First-principles data

- O vacancy near the o-Hf0.5Zr0.5O2(100)/a-SiO2 interface, d = 4.5 Å from interface 2 into the orthorhombic Hf0.5Zr0.5O2 layer, nearest neighbours 1 Hf, 2 Zr: HSE06 (remark: one site in one model; this method missed its lab check) ε(+2/+1) − E_VBM (orthorhombic Hf0.5Zr0.5O2) 3.67 eV, transition level below conduction band of orthorhombic Hf0.5Zr0.5O2 (+2/+1) 1.90 eV, (+2/+1) charge transition level above the VBM of amorphous SiO2 4.06 eV, CTL (+2/+1) depth below the a-SiO2 CBM 3.41 eV, ε(+1/0) − E_VBM (orthorhombic Hf0.5Zr0.5O2) 4.03 eV, transition level below conduction band of orthorhombic Hf0.5Zr0.5O2 (+1/0) 1.54 eV
- amorphous SiO2 surface bearing 4.1 OH groups per nm², reaction O-[C6H15Si]* + HfCl4 → O-HfCl3* + [C6H15Si]Cl at a full inhibitor layer of butyl(dimethylamino)dimethylsilane (bound by SiMe2(nBu)(NMe2) + H* → SiC6H15* + C2H7N; 2.1 per nm²), less one molecule per cell,, in-plane cell area 1.45 nm²: HSE06-D3(BJ)//r²SCAN+rVV10 (remark: not checked against measurements; one patch of a glass that a learned potential made; the slab has a lower form) ETS relative to the separated reactants 0.47 eV, Ea from the adsorbed state 1.53 eV, energy of the adsorbed products relative to the separated reactants -0.69 eV, reaction energy from the separated reactants to the separated products -0.21 eV
- Be-doped rock-salt MgO (4 Be replacing Mg in 16 formula units), one quasi-random cell, (001) film at +1% biaxial strain, space group P1, pseudocubic axes a ≤ b, single domain at 0 K and fixed strain: r²SCAN+rVV10 with PBEsol's Born charges and ε∞ (remark: this method missed its lab check; r2SCAN+rVV10 misses the rise in permittivity seen in real (Be,Mg)O films) average static permittivity ⟨εs⟩ 9.79, static dielectric constant perpendicular to the film 9.25, static dielectric constant along a 9.84, εb(0) 10.2, static k value in the c direction 9.28
- hydroxylated monoclinic HfO2(-111) slab carrying 2.3 bridging and 2.3 terminal OH groups per square nanometer, band of the Hf-O stretch of OH bonded to Hf (mixed with the torsion of OH bonded to Hf; 3 modes per cell), 1.3 nm² per periodic cell: r²SCAN+rVV10 ⟨d⟩ of the stretching bonds 2.036 Å, Cartesian force constant of the bonded pair projected onto the bond axis 12.6 eV/Å², relative contribution of the named vibration to the band 74 %
- Ir [Fm-3m], randomly placed Si atoms on Ir sites, 2.9 per 100 lattice sites, atoms at rest, averaged over directions: r²SCAN + Kubo-Greenwood on PBEsol geometries (remark: not checked against measurements) residual resistivity ρ0 12.1 uOhm cm, concentration-normalised residual resistivity of the defects 4.2 μΩ cm per % of sites
- amorphous Al2O3 with 7.2 OH per nm², B2H6 adsorbed, 1.11 nm² cell: optB88-vdW//r²SCAN+rVV10 (remark: not checked against measurements; includes a surface proton's move; one patch of a glass that a learned potential made; the slab has a lower form) adsorption energy for molecular (undissociated) adsorption, negative if favourable -0.57 eV
- amorphous In-Ga-Zn oxide (In:Ga:Zn = 3:1:2), O atom (neighbours Zn at 1.84 Å (which has 3 O), Zn at 1.97 Å (4 O), In at 2.00 Å (4 O); 3.33 Å from the defect) at an O vacancy (charge +1; the missing O was bonded to 1 In, 1 Ga and 2 Zn; nearest metals In at 1.8 Å, Zn at 2.2 Å, Zn at 2.6 Å, Ga at 3.0 Å and Ga at 3.6 Å): HSE06 on r²SCAN geometries (remark: a learned potential made the glass; this form is never the stable one in HSE06) s-orbital spin population in the atom's PAW sphere 0.003 electrons, p-projected spin density integrated over the atomic PAW sphere 0.041 electrons
- clean ruthenium (0001) surface, reaction Hf(NMe2)4 → C8H23HfN4* + H* (by C-H scission; Hf(NMe2)4 = tetrakis(dimethylamido)hafnium) at a full inhibitor layer of butanal (bound by butanal → C4H7O* + ½ H2; 3.8 per nm²), in-plane cell area 1.57 nm²: r²SCAN+rVV10 (remark: not checked against measurements) ETS relative to the separated reactants 0.54 eV, Ea from the adsorbed state 1.30 eV, ETS(inhibited) − ETS(uninhibited), each at its best site 4.11 eV
- protonolysis reaction TaCl5(g) + HCOOH(g) → Ta(HCOO)Cl4(g) + HCl(g): ωB97X-D3(BJ) singlet TS entropy relative to isolated reactants (T = 298 K, p = 1 bar) -141.4 J/(mol K), ΔE_ZPE (singlet TS minus separated reactants) -7.9 kJ/mol
- aqueous cleavage of the Si-H bond of SiH-H on an edge of a ten-atom cage cut from silicon and capped with H, as on a (100) face (a cluster model of silicon) by F⁻, plus 3 explicit H2O, etchant conc. 1 M, proceeding associatively: r²SCAN-D4/SMD//B3LYP-D4 (remark: this method missed its lab check) effective activation Gibbs energy at 25 °C (maximum rise above the lowest preceding minimum, reactants included) 103.1 kJ/mol, log₁₀(k_TST/s⁻¹) per bond (25 °C, [etchant] = 1 M) -5.3
- InF3(01-12) surface, reaction In(py)* + 3 F* → In vacancy + InF3(py)(g) (py = pyridine) at a top In atom (originally bonded to 6 F), 1.17 nm² slab cell: RPBE//r²SCAN+rVV10 (remark: not checked against measurements) etch product desorption energy 2.46 eV
- single Ni adatom on freestanding graphene with a divacancy passivated by 4 H atoms, one per edge atom: HSE06+rVV10 on r²SCAN+rVV10 geometries (remark: not checked against measurements; leaving the opening costs more) through-plane migration barrier across the sheet from the deepest site 0.84 eV
- CH3CH2CH3* → CH3CH2CH2* + H* on the Si-terminated NbSi2(10-12) surface: rev-vdW-DF2 (remark: this method missed its lab check) Ea from the adsorbed reactant 1.25 eV, TS energy vs. gas-phase reactant 0.94 eV
- shorted FeCAP made of (001)-oriented Pca21 Hf0.5Zr0.5O2 and (100)-oriented, oxygen-terminated RuO2 electrodes, 8 cation planes thick, ordered alloy, rutile RuO2 strained to fit the film, abrupt single-domain model, polarization counted from cubic fluorite, polarized from bottom to top, with one O moved from the film's outermost layer into the electrode at the top interface, one per 79 Å², neutral cell: LDA on r²SCAN+rVV10 geometries (remark: not checked against measurements; an energy is sensitive to spin; the moved atom left the layer that it was put in; the defect is spread over several sites; an unfinished lab check has two electrodes in the wrong order; the film became distorted at an interface) O transfer energy from the film into the electrode 4.34 eV
- atomic N adlayer on Si-terminated TaSi2(10-12), slab cell with a surface area of 1.53 nm²: r²SCAN+rVV10//rev-vdW-DF2 (remark: not checked against measurements; the surface itself rearranges; may be far too high, as forms that rebuild the surface were set aside) average formation energy per adsorbate at a coverage of 16.4 nm⁻², relative to gas-phase N2 -0.88 eV
- gas-phase reaction ReCl3 → ReCl2 + Cl: CCSD(T)//PBE0-D3(BJ) (remark: a ground state's spin is unsure) bond strength as the dissociation enthalpy at T = 298 K 300.3 kJ/mol
- isolated Ti⁰–W⁰ atom pair, most stable electronic state found, E = 0 for the dissociated atoms: scalar-relativistic r²SCAN (remark: not checked against measurements; r2SCAN's free Ti atom has a configuration that isn't the lowest in CCSD(T); lacks spin-orbit coupling, which matters here) interatomic potential energy U(r) at r = 1 Å 125.1 eV, interatomic potential energy U(r) at r = 1.1 Å 74.14 eV, interatomic potential energy U(r) at r = 1.2 Å 43.20 eV, interatomic potential energy U(r) at r = 1.3 Å 24.16 eV, interatomic potential energy U(r) at r = 1.4 Å 12.61 eV, interatomic potential energy U(r) at r = 1.5 Å 5.642 eV
- TiN(111) covered by a complete O layer continuing the N sublattice, with H on one third of the O atoms, reaction O-H* + MoCp2H2 → O-MoH2(C5H5)* + CpH (MoCp2H2 = bis(cyclopentadienyl)dihydridomolybdenum), in-plane cell area 0.93 nm²: optB88-vdW//r²SCAN+rVV10 (remark: r2SCAN+rVV10 missed its lab check on barriers; a higher saddle may lie on the way; a lower path may exist) Ea from the adsorbed state 2.37 eV, ETS relative to the separated reactants 1.19 eV
- cubic nickel monoaluminide [Pm-3m], off-center substitutional O at the Al site: r²SCAN point-defect relaxation volume from a 216-site supercell calculation 0.8 Å3, minimum interatomic distance between the defect atom and Al 1.78 Å, displacement of the O defect atom from its site center 1.27 Å
- dissociative electron attachment to gas-phase InHF2 yielding InF2⁻ + H: B2GP-PLYP-D3(BJ)//ωB97X-D3(BJ) (remark: not checked against measurements) minimum energy thermochemically required for the reaction at 0 K -0.39 eV
- silicon (100) surface in the 2×1 reconstruction with one fluorine atom at each end of every dimer, etch step (*Si)CF3 + HF(g) → *SiF + CHF3(g) (HF breaking the last C-Si back bond; once the site has reacted with 2 F2; C in place of the reacting Si atom), A_cell = 1.18 nm²: r²SCAN+rVV10 C-H distance at the transition state (a bond that the reaction forms) 1.43 Å, Si-F distance at the transition state (a bond that the reaction forms) 2.36 Å, scissile H–F bond length in the transition structure 1.13 Å, scissile C–Si bond length in the transition structure 2.58 Å, lower bound for the imaginary wavenumber at the transition state 870 cm^-1
- gaseous WF3Cl3⁺, doublet, cation of: trichlorotrifluorotungsten: ωB97X-D3(BJ) integrated spin density on each F atom (Hirshfeld partitioning) 0.00, minimum Hirshfeld atomic spin population ρs(Cl) 0.00, highest Hirshfeld atomic spin density on any Cl atom 0.57
- tetragonal zirconium silicate [I41/amd], Ti incorporated on the Zr sublattice: r²SCAN with HSE06 band edges (remark: the carriers may be the host's own; a charge may not be stable; this method missed its lab check) lowest thermodynamically stable charge state -2 e
- indium gallium oxide (amorphous, 1 In per 1 Ga), hydroxyl's O at interstitial H (charge +1): HSE06 ΔSCF on r²SCAN geometries (remark: a learned potential made the glass; some sites include a lasting rearrangement of the glass) dispersion (1 s.d.) of oxygen 1s core-level shifts among 16 sites 0.40 eV